DFT results

Within r2SCAN, tetragonal Ba$_{5}$SbI$_{4}$ (I4/m) is found to have a formation energy per atom of -1.6 eV per atom.
h-yttrium indium oxide (temperature: 300, mass of: In, mass: 27.0) was studied in Boltzmann equation in r²SCAN, with In's mass set to 27, where its orientation-averaged phonon thermal conductivity at 300 K from the Boltzmann transport equation using r²SCAN and a modified mass for one element equals 11.57 W/(m·K), its lattice thermal conductivity along the most conductive direction at 300 K (BTE, r2SCAN, atomic mass of one element changed) equals 11.89 W/(m·K), its r2SCAN BTE phonon thermal conductivity κ$_{ph}$ in the direction of poorest heat conduction at 300 K, with one element assigned a different mass equals 11.41 W/(m·K), its κ$_{L}$,max/κ$_{L}$,min at 300 K (r²SCAN, BTE, mass of one element modified) equals 1.04, its isotopically pure average lattice thermal conductivity at 300 K (r2SCAN, BTE, one element's mass changed) equals 11.62 W/(m·K) and its average phonon linewidth-to-frequency ratio at 300 K from the r2SCAN Boltzmann transport equation with the mass of one element modified equals 1.58 %.
Within r2SCAN, Hg2Cd (I4/mmm) is found to have a modulus of rigidity of 9 GPa and an elastic modulus of 25 GPa.
Within strained cells' stresses (r²SCAN), tetragonal lithium indium oxide is found to have a longitudinal modulus C$_{L}$ as entered in AMSET of 190 GPa.